Formula, Symmetry, Case, Theory, Remark, Result
InGaZnO4 (indium gallium zinc oxide), P2/m, "Hg incorporated on the Ga sublattice, Ga and Zn ordered in rows, charge -1, atom: Ga with 5 O at 1.88 to 1.97 Å, 3.2 Å from the defect", r2SCAN, -, Bader charge of Ga (ground state) 1.93 e; change in the Bader charge of Ga (from the perfect crystal) 0.00 e
fcc Ir(110) with one adsorbed H atom per cell, -, 125 Å² surface cell, PBEsol + Boltzmann transport, the same calculation in r2SCAN missed its lab check, "diffuseness 1 - p of electron scattering (share of drift momentum lost, 0 if specular) 0.525; added resistivity times thickness per surface of a thick film (averaged over current directions) 3.65 μΩ cm nm; added resistivity times thickness per surface of a thick film (current along [1-10]) 2.73 μΩ cm nm; added resistivity times thickness per surface of a thick film (current along [001]) 4.57 μΩ cm nm; diffuse-scattering cross-section per defect 4.6 Å²; rise in resistivity times thickness over the clean surface's, scaled to one defect per nm² 0.32 μΩ cm nm"
gas-phase reaction Y(allyl)3 → Y(allyl)2 + allyl, -, -, a collision-limit estimate on ωB97M-V//PBE0-D3(BJ), not checked against measurements, log10 of an upper bound on the high-pressure rate constant in s⁻¹ (200 °C) -14.8; log10 of an upper bound on the high-pressure rate constant in s⁻¹ (300 °C) -8.7; log10 of an upper bound on the high-pressure rate constant in s⁻¹ (400 °C) -4.5
PtAl, P213, "free-standing [111] nanowire (d = 1.46 nm), 98 atoms/cell, cell formula Al49Pt49, 300 K, I ∥ wire axis, site-projected within atomic spheres", r2SCAN, the k-mesh may miscount a channel, share of the ballistic conductance (on the undercoordinated atoms) 65.0 %